According to r2SCAN+U, Bi3Fe2GaO9(11-1) (Cc, monoclinic) has a γ_surf of 0.73 J/m².

At the r2SCAN level, the (10-11) surface of BaCu2 (P6/mmm) shows a γ_surf of 0.58 J/m².

According to r2SCAN, the (01-12) surface of Cs6MgTl6Ge6 (R-3) has a γ_surf of 0.16 J/m².

At the r2SCAN level, SnGe3O8(010) (Cmmm, orthorhombic) shows a γ_surf of 1.18 J/m².

At the r2SCAN level, the (211) surface of Mn7Co (Im-3m) shows a γ_surf of 1.84 J/m².

According to r2SCAN+rVV10, the (010) surface of K3VO4 (Pnma) has a γ_surf of 0.46 J/m².

At the r2SCAN level, the (110) surface of WFeSi (F-43m) (no spin) shows a γ_surf of 3.25 J/m².

At the r2SCAN level, YCu2Si2(101) (I4/mmm, tetragonal) shows a γ_surf of 1.69 J/m².

At the r2SCAN level, HfTaAl6(111) (P4/mmm, tetragonal) shows a γ_surf of 1.88 J/m².

At the r2SCAN+rVV10 level, SbBr4(211) (Fd-3m, cubic) shows a γ_surf of 0.07 J/m².

According to r2SCAN+rVV10, Bi2Sn3Te6(110) (C2/m, monoclinic) has a γ_surf of 0.31 J/m².

According to r2SCAN, Tc2GaAlSi2(130) (C2, monoclinic) (remark: may be polar) has a γ_surf of 2.01 J/m².

According to r2SCAN, ScHgPb(211) (F-43m, cubic) has a γ_surf of 0.26 J/m².

At the r2SCAN+rVV10 level, the (201) surface of NaCa2Y2AsS4 (C2/m) shows a γ_surf of 0.79 J/m².

At the r2SCAN level, ReTcB4(111) (Pmma, orthorhombic) shows a γ_surf of 3.64 J/m².

At the r2SCAN level, CaPdSi3(110) (I4mm, tetragonal) shows a γ_surf of 0.95 J/m².

According to r2SCAN, the (100) face of lead molybdate (PbMoO4) (I41/amd, tetragonal) has a γ_surf of 0.23 J/m².

According to r2SCAN+rVV10, the (100) surface of Ag2Hg2InAsSe6 (Cm) has a γ_surf of 0.35 J/m².

According to r2SCAN, AgGaSi2P4(103) (I-4, tetragonal) has a γ_surf of 0.87 J/m².

At the r2SCAN level, BaGe3(10-10) (P63/mmc, hexagonal) shows a γ_surf of 0.52 J/m².

At the r2SCAN level, the (041) surface of Ta5W2Mo2B2 (Cmmm) shows a γ_surf of 3.66 J/m².

According to r2SCAN+rVV10, monoclinic gallium telluride(20-1) (C2/m, monoclinic) has a γ_surf of 0.13 J/m².

At the LDA level, CoTiTe(331) (F-43m, cubic) (spin-unpolarized) shows a γ_surf of 0.91 J/m².

According to r2SCAN, the (001) surface of KTh2Si6N11 (P4bm) (remark: may be polar) has a γ_surf of 1.92 J/m².

At the r2SCAN+rVV10 level, LiBeSb(0001) (R3m, rhombohedral) shows a γ_surf of 0.66 J/m².

According to r2SCAN, the (10-10) surface of SrBe3O4 (P-62c) has a γ_surf of 1.29 J/m².

At the r2SCAN+rVV10 level, the (001) surface of Cd9Ga4Te11 (Pmm2) shows a γ_surf of 0.46 J/m².

At the r2SCAN+rVV10 level, the (100) surface of KFeAlH6 (C2/m) (no spin) shows a γ_surf of 0.25 J/m².

According to r2SCAN, Ca4MgS5(112) (I4/mmm, tetragonal) has a γ_surf of 0.58 J/m².

At the r2SCAN+rVV10 level, the (100) face of cadmium diarsenide (CdAs2) (I4122, tetragonal) shows a γ_surf of 0.69 J/m².

According to r2SCAN+rVV10, InSnBi(21-30) (P63/mmc, hexagonal) has a γ_surf of 0.47 J/m².

At the r2SCAN level, TaNbN2(102) (Pm, monoclinic) shows a γ_surf of 2.98 J/m².